DFT results

At the vdW-DF-cx level, a neutral platinum-on-zinc antisite defect in PtZn₂Al intermetallic (space group No. 194) (32-atom host supercell) shows a DOS near E_F (about ±0.4 eV) of 0.250 states/eV per atom. At the vdW-DF2 level, a neutral Sc-on-Y antisite (site 2 of 4) in Y4ScSe7 (space group Cm) (36-atom cell) shows a DOS near E_F (about ±0.4 eV) of 0.282 states/eV per atom. According to DFT-PBEsol, gallium substituting for silicon in calcium palladium aluminum silicide (CaPdAlSi₂) (space group No. 119) (1 of 18 replaced) has a DOS near E_F (about ±0.4 eV) of 0.213 states/eV per atom. According to DFT-r2SCAN, a neutral vacant carbon site in rock-salt TaC (space group No. 225) (32-atom host supercell) has a DOS near E_F (about ±0.4 eV) of 0.306 states/eV per atom. According to DFT-PBEsol, Ru substituting for Al in Pt3Al (space group P4/mbm) (1 in 8) has a DOS near E_F (about ±0.4 eV) of 0.713 states/eV per atom, a spin polarization ratio near the Fermi energy of 4.08 %, a net magnetic moment of the simulation cell (spin only) of 3.226 Bohr magnetons and a largest atomic spin magnetic moment of 1.650 Bohr magnetons. At the DFT-r2SCAN level, a neutral vacant indium site (site 1 of 2) in Ti₁₂AgIn₃ intermetallic (space group No. 123) (32-atom host supercell) shows a DOS near E_F (about ±0.4 eV) of 1.340 states/eV per atom. At the DFT-PBEsol level, Ga substituting for Si in IrNiSi (space group F-43m) (1 in 8) shows a DOS near E_F (about ±0.4 eV) of 0.471 states/eV per atom. At the DFT-PBEsol level, Ni substituting for Ge in MnCoGe (space group P63/mmc) (1 in 12) shows a DOS near E_F (about ±0.4 eV) of 0.863 states/eV per atom, a spin polarization ratio near the Fermi energy of 1.66 %, a net magnetic moment of the simulation cell (spin only) of 34.46 Bohr magnetons and a largest atomic spin magnetic moment of 2.590 Bohr magnetons. At the DFT-PBEsol level, a neutral vacant germanium site (site 2 of 15) in Ge₁₅C (space group No. 1) (32-atom host supercell) shows a DOS near E_F (about ±0.4 eV) of 0.212 states/eV per atom. According to rev-vdW-DF2, chlorine substituting for sulfur (next to 3 Hf) in HfTaS₂Se₂ (space group No. 156) (1 of 8 replaced) has a DOS near E_F (about ±0.4 eV) of 0.418 states/eV per atom. According to GFN1-xTB (tight binding), tin substituting for silicon (site 3 of 8) in Si₈CGe₇ (space group No. 6) (1 of 16 replaced) has a DOS near E_F (about ±0.4 eV) of 0.135 states/eV per atom. At the DFT (LDA) level, Y₂AgCu₄Ga₃ intermetallic (space group No. 21) shows a DOS near E_F (about ±0.4 eV) of 0.541 states/eV per atom. According to HSEsol, TiNb₂Ru₃ intermetallic (space group No. 123) has a DOS near E_F (about ±0.4 eV) of 0.707 states/eV per atom. According to optPBE-vdW, a neutral Ni-on-Ge antisite in Sr2NiGe (space group R3m) (28-atom cell) has a DOS near E_F (about ±0.4 eV) of 0.875 states/eV per atom. According to rVV10, scandium hafnium nitride (ScHf₆N₈) (space group No. 225) (remark: doubtful) has a DOS near E_F (about ±0.4 eV) of 0.172 states/eV per atom. According to r2SCAN+rVV10, a neutral tantalum-on-platinum antisite defect (next to 3 S and 3 Se) in TaPt₂S₂Se₄ (space group No. 156) (36-atom host supercell) has a DOS near E_F (about ±0.4 eV) of 0.363 states/eV per atom.